{"compound": "tetragonal PbSnSeTe", "space_group": "P4/mmm, No. 123", "system": "biaxial ε∥ = +3%, (001) plane", "method": "GGA-PBEsol", "E(ε) − E(0) [meV atom⁻¹]": 20.38, "average in-plane stress (tensile positive) [GPa]": 3.376}